Calculated properties

[ensemble Monte Carlo (on r2SCAN's valleys corrected by HSE06)] orthorhombic SiSeS in Pmmn, bands: hse06, direction: fastest, kelvin: 300, field: 100, length: 50: maximum drift velocity of electrons = 1.73 10⁷ cm/s, field at which electrons reach 90% of their maximum velocity = 100 kV/cm, fall of the electrons' velocity between the field of its maximum and twice that field = 11 %, drift velocity of electrons at 100 kV/cm = 1.54 10⁷ cm/s, mean energy of electrons at 100 kV/cm = 0.119 eV, mean velocity of electrons over their first 50 nm at 100 kV/cm = 1.44 10⁷ cm/s
[ensemble Monte Carlo (on r2SCAN's valleys corrected by HSE06)] BiScO4 in P2/c, bands: hse06, direction: fastest, kelvin: 300, field: 300, length: 50: maximum drift velocity of electrons = 1.54 10⁷ cm/s, field at which electrons reach 90% of their maximum velocity = 260 kV/cm, fall of the electrons' velocity between the field of its maximum and twice that field = 13 %, drift velocity of electrons at 300 kV/cm = 1.45 10⁷ cm/s, mean energy of electrons at 300 kV/cm = 0.106 eV, mean velocity of electrons over their first 50 nm at 300 kV/cm = 1.42 10⁷ cm/s
[ensemble Monte Carlo (on r2SCAN's valleys corrected by HSE06)] trigonal In₆AsP₅ in P31m, bands: hse06, direction: fastest, kelvin: 300, field: 100, length: 50: maximum drift velocity of electrons = 2.51 10⁷ cm/s, field at which electrons reach 90% of their maximum velocity = 7.2 kV/cm, field at the electrons' peak velocity = 9.9 kV/cm, fall of the electrons' velocity between the field of its maximum and twice that field = 36 %, drift velocity of electrons at 100 kV/cm = 0.75 10⁷ cm/s, mean energy of electrons at 100 kV/cm = 0.867 eV
[ensemble Monte Carlo (on r2SCAN's valleys corrected by HSE06, with an input set by hand)] tetragonal NaInP₂ in P4̄2₁m, bands: hse06, direction: fastest, kelvin: 300, field: 100, length: 50, deformation: 0.5 (remark: with an input chosen by hand): maximum drift velocity of electrons = 0.98 10⁷ cm/s, field at which electrons reach 90% of their maximum velocity = 59 kV/cm, fall of the electrons' velocity between the field of its maximum and twice that field = 19 %, drift velocity of electrons at 100 kV/cm = 0.97 10⁷ cm/s, mean energy of electrons at 100 kV/cm = 0.259 eV, mean velocity of electrons over their first 50 nm at 100 kV/cm = 1.16 10⁷ cm/s
[ensemble Monte Carlo (on r2SCAN's valleys corrected by HSE06)] orthorhombic Be₅ZnAs₂Se₃ in Imm2, bands: hse06, direction: fastest, kelvin: 300, field: 100, length: 50 (remark: still rising where the simulation ends): maximum drift velocity of electrons = 1.73 10⁷ cm/s
[Monte Carlo on r2SCAN's valleys] rhombohedral CaMgTe₂ in R3̄m, bands: r2scan, direction: fastest, kelvin: 300, field: 100, length: 50: maximum drift velocity of electrons = 1.09 10⁷ cm/s, field at which electrons reach 90% of their maximum velocity = 100 kV/cm, drift velocity of electrons at 100 kV/cm = 0.98 10⁷ cm/s, mean energy of electrons at 100 kV/cm = 0.099 eV, mean velocity of electrons over their first 50 nm at 100 kV/cm = 0.96 10⁷ cm/s, electron mobility along the field by Monte Carlo = 150 cm²/(V s)
[ensemble Monte Carlo (on r2SCAN's valleys corrected by HSE06)] rhombohedral gallium(III) phosphide in R3m, bands: hse06, direction: fastest, kelvin: 300, field: 100, length: 50 (remark: still rising where the simulation ends): maximum drift velocity of electrons = 0.82 10⁷ cm/s
[ensemble Monte Carlo (on r2SCAN's valleys corrected by HSE06)] rhombohedral LuAg₃Te₃ in R3̄, bands: hse06, direction: fastest, kelvin: 300, field: 100, length: 50: maximum drift velocity of electrons = 0.90 10⁷ cm/s, field at which electrons reach 90% of their maximum velocity = 10 kV/cm, field at the electrons' peak velocity = 13 kV/cm, fall of the electrons' velocity between the field of its maximum and twice that field = 45 %, drift velocity of electrons at 100 kV/cm = 0.21 10⁷ cm/s, mean energy of electrons at 100 kV/cm = 0.392 eV
[Monte Carlo on r2SCAN's valleys] tetragonal AgBe₂AlTe₄ in I4̄, bands: r2scan, direction: fastest, kelvin: 300, field: 100, length: 50: maximum drift velocity of electrons = 0.87 10⁷ cm/s, field at which electrons reach 90% of their maximum velocity = 37 kV/cm, fall of the electrons' velocity between the field of its maximum and twice that field = 7 %, drift velocity of electrons at 100 kV/cm = 0.84 10⁷ cm/s, mean energy of electrons at 100 kV/cm = 0.145 eV, mean velocity of electrons over their first 50 nm at 100 kV/cm = 0.93 10⁷ cm/s
[ensemble Monte Carlo (on r2SCAN's valleys corrected by HSE06)] orthorhombic Cd₂GaSbS₂ in Cmc2₁, bands: hse06, direction: fastest, kelvin: 300, field: 100, length: 50: maximum drift velocity of electrons = 2.08 10⁷ cm/s, field at which electrons reach 90% of their maximum velocity = 18 kV/cm, field at the electrons' peak velocity = 24 kV/cm, fall of the electrons' velocity between the field of its maximum and twice that field = 38 %, drift velocity of electrons at 100 kV/cm = 0.76 10⁷ cm/s, mean energy of electrons at 100 kV/cm = 0.952 eV
[ensemble Monte Carlo (on r2SCAN's valleys corrected by HSE06)] orthorhombic KInOS in I2₁2₁2₁, bands: hse06, direction: fastest, kelvin: 300, field: 100, length: 50: maximum drift velocity of electrons = 1.56 10⁷ cm/s, field at which electrons reach 90% of their maximum velocity = 220 kV/cm, drift velocity of electrons at 100 kV/cm = 0.75 10⁷ cm/s, mean energy of electrons at 100 kV/cm = 0.055 eV, mean velocity of electrons over their first 50 nm at 100 kV/cm = 0.72 10⁷ cm/s, electron mobility along the field by Monte Carlo = 91 cm²/(V s)
[ensemble Monte Carlo (on r2SCAN's valleys corrected by HSE06)] tetragonal MgInAlS₄ in I4̄, bands: hse06, direction: fastest, kelvin: 300, field: 100, length: 50: maximum drift velocity of electrons = 1.59 10⁷ cm/s, field at which electrons reach 90% of their maximum velocity = 110 kV/cm, field at the electrons' peak velocity = 150 kV/cm, fall of the electrons' velocity between the field of its maximum and twice that field = 23 %, drift velocity of electrons at 100 kV/cm = 1.39 10⁷ cm/s, mean energy of electrons at 100 kV/cm = 0.103 eV
[ensemble Monte Carlo (on r2SCAN's valleys corrected by HSE06)] tetragonal Hg₂Si₃S₈ in P4̄, bands: hse06, direction: fastest, kelvin: 300, field: 100, length: 50: maximum drift velocity of electrons = 0.91 10⁷ cm/s, field at which electrons reach 90% of their maximum velocity = 140 kV/cm, drift velocity of electrons at 100 kV/cm = 0.70 10⁷ cm/s, mean energy of electrons at 100 kV/cm = 0.075 eV, mean velocity of electrons over their first 50 nm at 100 kV/cm = 0.68 10⁷ cm/s, electron mobility along the field by Monte Carlo = 93 cm²/(V s)
[ensemble Monte Carlo (on r2SCAN's valleys corrected by HSE06)] monoclinic ordered Hg₀.₅Cd₁.₅InAsS₂ in Pm: maximum drift velocity of electrons = 2.35 10⁷ cm/s, field at which electrons reach 90% of their maximum velocity = 12 kV/cm, electron mobility along the field by Monte Carlo = 2400 cm²/(V s), mean velocity of electrons over their first 50 nm at 100 kV/cm = 4.74 10⁷ cm/s
[ensemble Monte Carlo (on r2SCAN's valleys corrected by HSE06)] monoclinic NaInP in C2/m, bands: hse06, direction: fastest, kelvin: 300, field: 100, length: 50 (remark: with couplings borrowed from higher states): maximum drift velocity of electrons = 1.08 10⁷ cm/s, field at which electrons reach 90% of their maximum velocity = 55 kV/cm, fall of the electrons' velocity between the field of its maximum and twice that field = 20 %, drift velocity of electrons at 100 kV/cm = 1.06 10⁷ cm/s, mean energy of electrons at 100 kV/cm = 0.191 eV, mean velocity of electrons over their first 50 nm at 100 kV/cm = 1.27 10⁷ cm/s
[ensemble Monte Carlo (on r2SCAN's valleys corrected by HSE06, with an input set by hand)] orthorhombic K₃InP₂ in Ibam, bands: hse06, direction: fastest, kelvin: 300, field: 100, length: 50, mass: 0.28 (remark: with an input chosen by hand): maximum drift velocity of electrons = 0.99 10⁷ cm/s, field at which electrons reach 90% of their maximum velocity = 89 kV/cm, field at the electrons' peak velocity = 120 kV/cm, fall of the electrons' velocity between the field of its maximum and twice that field = 29 %, drift velocity of electrons at 100 kV/cm = 0.96 10⁷ cm/s, mean energy of electrons at 100 kV/cm = 0.193 eV
[ensemble Monte Carlo (on r2SCAN's valleys corrected by HSE06, with an input set by hand)] CuAu-ordered copper gallium disulfide in P4̄m2, bands: hse06, direction: fastest, kelvin: 300, field: 100, length: 50, height: 0.83 (remark: with an input chosen by hand): maximum drift velocity of electrons = 1.72 10⁷ cm/s, field at which electrons reach 90% of their maximum velocity = 29 kV/cm, field at the electrons' peak velocity = 41 kV/cm, fall of the electrons' velocity between the field of its maximum and twice that field = 23 %, drift velocity of electrons at 100 kV/cm = 1.21 10⁷ cm/s, mean energy of electrons at 100 kV/cm = 0.783 eV
[ensemble Monte Carlo (on r2SCAN's valleys corrected by HSE06)] orthorhombic ZnBeS₂ in Pmc2₁, bands: hse06, direction: fastest, kelvin: 300, field: 100, length: 50 (remark: with couplings borrowed from higher states): maximum drift velocity of electrons = 1.28 10⁷ cm/s, field at which electrons reach 90% of their maximum velocity = 120 kV/cm, fall of the electrons' velocity between the field of its maximum and twice that field = 9 %, drift velocity of electrons at 100 kV/cm = 1.09 10⁷ cm/s, mean energy of electrons at 100 kV/cm = 0.075 eV, mean velocity of electrons over their first 50 nm at 100 kV/cm = 1.05 10⁷ cm/s
[ensemble Monte Carlo (on r2SCAN's valleys corrected by HSE06)] monoclinic RbInP in C2/m (remark: with couplings borrowed from higher states, with the atoms held under strain, still rising where the simulation ends): maximum drift velocity of electrons = 1.13 10⁷ cm/s
[ensemble Monte Carlo (on r2SCAN's valleys corrected by HSE06, with an input set by hand)] chalcopyrite BeSiAs₂, bands: hse06, direction: fastest, kelvin: 300, field: 100, length: 50, screening: 0.0192 (remark: with an input chosen by hand): maximum drift velocity of electrons = 1.22 10⁷ cm/s, field at which electrons reach 90% of their maximum velocity = 62 kV/cm, fall of the electrons' velocity between the field of its maximum and twice that field = 8 %, drift velocity of electrons at 100 kV/cm = 1.21 10⁷ cm/s, mean energy of electrons at 100 kV/cm = 0.134 eV, mean velocity of electrons over their first 50 nm at 100 kV/cm = 1.26 10⁷ cm/s
[ensemble Monte Carlo (on r2SCAN's valleys corrected by HSE06, with an input set by hand)] tetragonal LiGa₂AsTe₂ in I4̄m2, bands: hse06, direction: fastest, kelvin: 300, field: 100, length: 50, height: 0.5 (remark: with an input chosen by hand): maximum drift velocity of electrons = 1.63 10⁷ cm/s, field at which electrons reach 90% of their maximum velocity = 13 kV/cm, field at the electrons' peak velocity = 18 kV/cm, fall of the electrons' velocity between the field of its maximum and twice that field = 23 %, drift velocity of electrons at 100 kV/cm = 0.86 10⁷ cm/s, mean energy of electrons at 100 kV/cm = 0.784 eV
[ensemble Monte Carlo (on r2SCAN's valleys corrected by HSE06, with an input set by hand)] tetragonal AgGaGeSe₄ in I4̄, bands: hse06, direction: fastest, kelvin: 300, field: 100, length: 50, height: 0.55 (remark: with an input chosen by hand): maximum drift velocity of electrons = 1.36 10⁷ cm/s, field at which electrons reach 90% of their maximum velocity = 19 kV/cm, field at the electrons' peak velocity = 26 kV/cm, fall of the electrons' velocity between the field of its maximum and twice that field = 25 %, drift velocity of electrons at 100 kV/cm = 0.74 10⁷ cm/s, mean energy of electrons at 100 kV/cm = 0.577 eV
[ensemble Monte Carlo (on r2SCAN's valleys corrected by HSE06)] trigonal Li₃Be₂ZnAs₃ in P3m1, bands: hse06, direction: fastest, kelvin: 300, field: 100, length: 50: maximum drift velocity of electrons = 1.51 10⁷ cm/s, field at which electrons reach 90% of their maximum velocity = 81 kV/cm, fall of the electrons' velocity between the field of its maximum and twice that field = 12 %, drift velocity of electrons at 100 kV/cm = 1.45 10⁷ cm/s, mean energy of electrons at 100 kV/cm = 0.147 eV, mean velocity of electrons over their first 50 nm at 100 kV/cm = 1.46 10⁷ cm/s
[ensemble Monte Carlo (on r2SCAN's valleys corrected by HSE06)] AgHg2GaS4 in I-42m, bands: hse06, direction: fastest, kelvin: 300, field: 100, length: 50: maximum drift velocity of electrons = 1.92 10⁷ cm/s, field at which electrons reach 90% of their maximum velocity = 28 kV/cm, field at the electrons' peak velocity = 36 kV/cm, fall of the electrons' velocity between the field of its maximum and twice that field = 29 %, drift velocity of electrons at 100 kV/cm = 1.13 10⁷ cm/s, mean energy of electrons at 100 kV/cm = 1.142 eV
[ensemble Monte Carlo (on r2SCAN's valleys corrected by HSE06)] trigonal Li₅MgZnAs₃ in P3m1, bands: hse06, direction: fastest, kelvin: 300, field: 100, length: 50: maximum drift velocity of electrons = 1.69 10⁷ cm/s, field at which electrons reach 90% of their maximum velocity = 27 kV/cm, fall of the electrons' velocity between the field of its maximum and twice that field = 19 %, drift velocity of electrons at 100 kV/cm = 1.26 10⁷ cm/s, mean energy of electrons at 100 kV/cm = 0.370 eV, mean velocity of electrons over their first 50 nm at 100 kV/cm = 2.41 10⁷ cm/s
[ensemble Monte Carlo (on r2SCAN's valleys corrected by HSE06)] tetragonal mercury indium selenide in I4̄, bands: hse06, direction: fastest, kelvin: 300, field: 20, length: 50: maximum drift velocity of electrons = 1.58 10⁷ cm/s, field at which electrons reach 90% of their maximum velocity = 17 kV/cm, field at the electrons' peak velocity = 22 kV/cm, fall of the electrons' velocity between the field of its maximum and twice that field = 30 %, drift velocity of electrons at 20 kV/cm = 1.56 10⁷ cm/s, mean energy of electrons at 20 kV/cm = 0.306 eV
[ensemble Monte Carlo (on r2SCAN's valleys corrected by HSE06)] Cd2Si3Se7S in P1, bands: hse06, direction: fastest, kelvin: 300, field: 100, length: 50: maximum drift velocity of electrons = 1.07 10⁷ cm/s, field at which electrons reach 90% of their maximum velocity = 88 kV/cm, drift velocity of electrons at 100 kV/cm = 1.02 10⁷ cm/s, mean energy of electrons at 100 kV/cm = 0.121 eV, mean velocity of electrons over their first 50 nm at 100 kV/cm = 1.02 10⁷ cm/s, electron mobility along the field by Monte Carlo = 170 cm²/(V s)
[ensemble Monte Carlo (on r2SCAN's valleys corrected by HSE06)] orthorhombic HgZn₂Se₃ in Imm2, bands: hse06, direction: fastest, kelvin: 300, field: 100, length: 50: maximum drift velocity of electrons = 1.75 10⁷ cm/s, field at which electrons reach 90% of their maximum velocity = 15 kV/cm, field at the electrons' peak velocity = 20 kV/cm, fall of the electrons' velocity between the field of its maximum and twice that field = 34 %, drift velocity of electrons at 100 kV/cm = 0.67 10⁷ cm/s, mean energy of electrons at 100 kV/cm = 1.193 eV
[ensemble Monte Carlo (on r2SCAN's valleys corrected by HSE06)] orthorhombic PbSn₃O₈ in Immm, bands: hse06, direction: fastest, kelvin: 300, field: 300, length: 50: maximum drift velocity of electrons = 2.92 10⁷ cm/s, field at which electrons reach 90% of their maximum velocity = 170 kV/cm, drift velocity of electrons at 300 kV/cm = 2.76 10⁷ cm/s, mean energy of electrons at 300 kV/cm = 1.081 eV, mean velocity of electrons over their first 50 nm at 300 kV/cm = 3.34 10⁷ cm/s, electron mobility along the field by Monte Carlo = 470 cm²/(V s)
[ensemble Monte Carlo (on r2SCAN's valleys corrected by HSE06)] tetragonal ordered BeTe₀.₂₅Se₀.₇₅ in I4̄2m, bands: hse06, direction: fastest, kelvin: 300, field: 100, length: 50: maximum drift velocity of electrons = 1.66 10⁷ cm/s, field at which electrons reach 90% of their maximum velocity = 98 kV/cm, fall of the electrons' velocity between the field of its maximum and twice that field = 12 %, drift velocity of electrons at 100 kV/cm = 1.50 10⁷ cm/s, mean energy of electrons at 100 kV/cm = 0.104 eV, mean velocity of electrons over their first 50 nm at 100 kV/cm = 1.44 10⁷ cm/s